NEt3 adsorbed on amorphous SiO2 with 2.1 OSiMe3 and 2.1 OH per nm² (intact molecule, surface coverage 0.69 nm^-2) was studied in r²SCAN+rVV10 (remark: not checked against measurements; one small patch, and a learned potential made the glass; the surface is metastable, as it has a lower form), where its adsorption energy (negative if bound) equals -0.57 eV. CH<sub>3</sub>C* → CH<sub>2</sub>C* + H* on the Si-terminated NbSi<sub>2</sub>(10-12) surface was studied in RPBE//rev-vdW-DF2 (remark: not checked against measurements), where its reaction energy (each species adsorbed separately) equals 0.24 eV. Within HSE06 on r²SCAN geometries, an O atom (bonded to 3 In and 1 Ga; 3.85 Å from the defect) at an O vacancy holding two H (charge +2; as one H on metal and a hydroxyl; the missing O was bonded to 1 In, 1 Ga and 2 Zn; nearest metals Ga at 1.8 Å, In at 2.1 Å, Zn at 2.4 Å, Zn at 2.5 Å and In at 3.5 Å) in a-InGaZnO<sub>4</sub> (cooling rate 270 K/ps) (remark: such values missed their lab check; a learned potential made the glass) is found to have a quadrupole coupling C_Q of ¹⁷O of -2.51 MHz. The reaction HfCp(NMe2)3 → C11H22HfN3* + H* (by C-H scission; HfCp(NMe2)3 = (cyclopentadienyl)tris(dimethylamido)hafnium) at a full inhibitor layer of CF3COOH (bound by CF3COOH → C2O2F3* + ½ H2; 6.3 per nm²), less one molecule per cell, on Ru(0001) (clean surface) (1.57 nm² slab cell, gas phase at 10 Pa) was studied in transition-state theory on rev-vdW-DF2//r²SCAN+rVV10 (remark: not checked against measurements; a product has no bond to the surface, and might desorb; with estimated vibrations), where its log10 of the reverse rate constant in s⁻¹ (250 °C) equals -6.9. Within r²SCAN, the Si-terminated fluorite NiSi2(111) / 7 atomic planes of Ta-terminated rock-salt TaN(111) / Si-terminated fluorite NiSi2(111) junction (listed from the bottom up, matched at 3:4:3 surface cells, strained by up to 3%, each crystal's close-packed rows turned from the last one's by 30° then 30°, the two leads aligned) (remark: an idealized interface) is found to have an interlayer spacing (between the TaN and the upper NiSi2) of 2.11 Å, a shortest N-Si distance (between the TaN and the upper NiSi2) of 3.33 Å, a shortest Ta-Si distance (between the TaN and the upper NiSi2) of 2.48 Å and a shortest Ta-Ni distance (between the TaN and the upper NiSi2) of 2.94 Å. Within r²SCAN+rVV10, the etch step HCl(g) → Cl (on 1 Cu) + H (on 1 O) (HCl splitting its H-Cl bond, starting over Cu and O) on bare Cu<sub>2</sub>O(111) slab (in-plane cell area of 1.24 nm²) (remark: the surface is metastable, as it has a lower form) is found to have a highest occupied level of the slab (before the step, relative to vacuum) of -5.20 eV, a lowest unoccupied level of the slab (before the step, relative to vacuum) of -4.31 eV and a change in the cell's outward dipole (with the products adsorbed, from the surface before the step) of -0.06 e Å. w-ZnO ((0001) film, biaxial in-plane strain of -1%) was studied in r²SCAN+rVV10 (remark: not checked against measurements), where its static permittivity perpendicular to c (at fixed strain) equals 8.58 and its static permittivity along c (at fixed strain) equals 9.30. Within HSE06 on r²SCAN geometries, the intrinsic stacking fault (ISF) on (111) in cadmium telluride (F-43m, #216) (periodic images 53 Å apart) (remark: a shift away from the gap comes only from the repetition) is found to have a calculated band gap narrowing of -0.004 eV, a valence band edge relative to the perfect crystal's of 0.002 eV and a conduction band edge relative to the perfect crystal's of 0.007 eV. Within r²SCAN, S substituting for Mo at the coincidence interface of tetragonal MoSi2(110) with Ti(0001) (0.71 nm² of interface per solute atom, supercell with 4:9 surface cells, rotation angle 0.1°, in-plane strains in Ti of 2.8% and 2.5%) (remark: not checked against measurements; an idealized interface, with no sites tried inside the Ti; the conductor would break within itself first) is found to have a free-surface segregation energy from a substitutional site in bulk MoSi2 (negative if bound) (solute on the MoSi2 fracture surface) of -5.84 eV. a T-phase (P42/nmc) Hf<sub>0.5</sub>Zr<sub>0.5</sub>O<sub>2</sub> (112) film with 8 layers of metal ions and vacuum on both sides (indexed on a 3.6 × 3.6 × 5.2 Å cell, Hf and Zr in alternate planes, in-plane lattice relaxed, with areas as cut, bare) was studied in one-shot HSE06 on r²SCAN+rVV10 orbitals and geometries (remark: not checked against measurements; the film left that phase as it relaxed, and what it became depends on the search; the k-mesh can miss a band edge), where its ionisation energy (mean of both faces) equals 6.69 eV, its electron affinity (mean of both faces) equals 1.42 eV and its calculated band gap (counting any surface states) equals 5.28 eV. the reactant complex of the gas-phase reaction Ru(C2H5)Cp(CO)2 + Si(O)(OSiH3)3 → Ru(CH3CH)Cp(CO)2 + Si(OH)(OSiH3)3 (doublet; second reactant: a molecular model of a non-bridging oxygen, which is an Si-O radical; surface modeled: silica) was studied in ωB97X-D3(BJ), where its entropy at 298 K and 1 bar relative to the separated reactants equals -219.1 J/(mol K), its Ru-O distance (additional bond between the two reactants) equals 2.14 Å, its Ru-O Mayer bond order (additional bond between the two reactants) equals 0.44, its total Hirshfeld charge on the first reactant's atoms equals 0.51 e and its net spin population on the first reactant's atoms equals 0.92. An O atom (bonded to 1 Ga and 3 Zn at 1.84 to 2.49 Å) in amorphous mixed oxide of indium, gallium and zinc in the atomic proportions 2:1:1 (defect-free, melt-quenched sample 3) was studied in r²SCAN (remark: such values missed their lab check; a learned potential made the glass), where its quadrupole coupling C_Q of ¹⁷O equals 4.35 MHz and its field-gradient asymmetry η equals 0.54.